At the r2SCAN+rVV10 with HSE06 band edges level, an interstitial phosphorus atom (P_i) in galena (lead monosulfide) (No. 225) (remark: a lower state may be missing; spin-orbit coupling matters here, and is left out; this method missed its lab check) shows an E(+3/-1) - E_VBM of 0.39 eV and an E_CBM - E(+3/-1) of 0.42 eV.
At the HSE06 ΔSCF on r2SCAN+rVV10 geometries level, a Cl atom (bonded to Si of the surface; one of 2 alike) of reacted ZrCl4 (split into Cl2Zr (on N and Si) and 2 × Cl (on Si)) on bare β-Si3N4(10-10) (coverage 0.76 per nm²) (remark: its lab check passed, but had no case like this; other products may be lower) shows an E_B(Cl 2p3/2) (adsorbate-free surface E_vac = 0, calibrated to one experimental line) of 205.31 eV.
According to HSE06 on r2SCAN geometries, an O atom (bonded to 2 In and 2 Zn; 2.21 Å from the defect) at interstitial H (charge -1; as a hydroxyl; nearest metals Zn at 2.3 Å, In at 2.6 Å, In at 2.6 Å, Zn at 2.9 Å and In at 3.0 Å) in amorphous phase of In-Ga-Zn-O with 4:1:1 cation stoichiometry (remark: such values missed their lab check; a learned potential made the glass; it may ionize in a larger cell; metals trap two of the electrons, and in HSE06 such forms are almost never as stable as charge +1) has a ¹⁷O C_Q of 1.69 MHz.
According to r²SCAN, an oxygen–vacancy defect pair (O_i–V_Al) in IrAl (No. 221) (remark: only metastable, as the same atoms are lower as a pair) has a relaxation volume in a 216-site supercell of 2.3 Å^3, a nearest defect atom–Al distance of 1.79 Å, a distance from the O defect atom to the center of the vacant site of 1.53 Å and a Bader charge on the O point-defect atom of -1.25 e.
At the r2SCAN ΔSCF on r2SCAN+rVV10 geometries level, an O atom (bonded to H and C) of intact adsorbed HCOOH on clean In0.5Ga0.5As(110) surface (coverage 0.69 × 10¹⁴ cm⁻²) (remark: not checked against measurements; the alloy is an ordered stand-in) shows an initial-state contribution to the O 1s XPS shift relative to O bonded to H and C in the isolated HCOOH molecule of 0.93 eV.
According to LC-ωPBE-D3(BJ)/SMD//B3LYP-D4, F⁻-induced Si–O bond scission in the SiO2 model cluster Si(OH)2F-OSiH3 in water (microsolvated with 1 extra H2O, 1 mol·L⁻¹ etchant, associative (via adduct)) (remark: this method missed its lab check; with so few waters the separated reactants lie too high, so the etchant seems too reactive) has a G(reactant complex) − G(separated reactants) at 25 °C of -21.2 kJ mol⁻¹, a ΔG_TS1 relative to the sum of the isolated reactants (Si–F bond making, T = 25 °C) of -0.7 kJ mol⁻¹, a G(adduct intermediate) − G(separated reactants) at 25 °C of -33.3 kJ mol⁻¹, a Gibbs free energy of TS2 (Si–O bond cleavage with H transfer) relative to the separated reactants at 25 °C of 34.3 kJ mol⁻¹ and a relative Gibbs energy of the post-reaction complex (25 °C, separated reactants as zero) of -22.1 kJ mol⁻¹.
According to r2SCAN+rVV10, the 4H-SiC(0001) slab whose top Si atoms each carry one H, after adsorbing 12.2 H per nm² (0.98 nm^2 surface supercell) (remark: a rebuilt layer, which a real surface needn't reach; on the hexagonally stacked one of this polytype's two terraces; this method missed its lab check on level shifts) has a VBM of the upper half of the slab vs. vacuum of -5.90 eV and a vacuum-referenced CBM projected on the upper half of the slab of -2.81 eV.
According to r2SCAN+rVV10, ClF3 adsorbed on aminated monoclinic HfO2(001), with 3.8 bridging NH2 and 3.8 bridging OH per nm² (intact molecule, surface coverage 0.95 nm^-2) (remark: not checked against measurements; the surface is metastable, as it has a lower form; at best metastable, as a reacted form is lower in r2SCAN+rVV10) has an adsorbate binding energy E_b (more negative = stronger binding) of -0.88 eV.
At the HSE06 on r2SCAN geometries level, a Ga atom (with a share of the trapped electrons; neighbours O at 1.86, 1.88 and 1.90 Å; nearest metal Ga at 2.43 Å; 4.04 Å from the defect) at interstitial H (charge -1; as a hydroxyl; nearest metals Ga at 2.5 Å, Ga at 2.5 Å, Ga at 2.6 Å, Ga at 3.0 Å and Ga at 3.1 Å) in amorphous ternary oxide containing gallium and zinc in a mole ratio of 2 to 1 (remark: such values missed their lab check; a learned potential made the glass; metals trap two of the electrons; includes a lasting rearrangement of the glass) shows a quadrupole interaction constant C_Q of the ⁷¹Ga nucleus of 16.4 MHz and an asymmetry parameter η of the electric field gradient tensor of 0.38.
At the ωB97M-V/SMD//B3LYP-D4 level, OH⁻-induced rupture of the Ge–Ge bond in the model germanium cluster GeH(OH)2-GeH3 in water with N(CH3)4⁺ present (3 extra explicit H2O, [preassociated etchant] = 1 M, associative mechanism) (remark: this method missed its lab check; ωB97M-V's barriers for Ge and SiGe are far above those from measured etch rates) shows an overall free-energy barrier ΔG‡ (25 °C, largest climb from the reactants or any earlier minimum) of 65.9 kJ mol⁻¹ and a log10 of the per-bond transition state theory rate in s⁻¹ at 25 °C with 1 M preformed etchant complex of 1.3.
At the RPBE ΔSCF on r2SCAN+rVV10 geometries level, a surface Ru atom (bonded to H and 9 Ru; level with the adsorbate-free surface's top heavy atom; one of 4 alike) beside intact adsorbed Hf(NEt2)4 on bare Ru(0001) (coverage 0.63 per nm²) (remark: its lab check passed, but had no case like this) shows a Ru 3d5/2 binding energy (referenced to the Fermi level, calibrated to one measured line) of 279.68 eV and a Ru 3d5/2 CLS relative to the substrate component of -0.32 eV.
At the harmonic transition-state theory on rev-vdW-DF2 level, the elementary step AlH(CH3)2* → Al(CH3)2* + H* on NiAl(110) (Al/Ni termination, CH2CHCH2 precoverage 3.2 nm⁻²) (cell cross-section 0.94 nm^2) (remark: this method missed its lab check on clean surfaces' barriers) shows a log10 of the forward rate constant in s⁻¹ at 200 °C of 10.7, a log10 of the forward rate constant in s⁻¹ at 300 °C of 11.2, a log10 of the forward rate constant in s⁻¹ at 400 °C of 11.5 and a log10 of the reactive sticking probability at 300 °C, assuming no blocking by the layer of 0.0.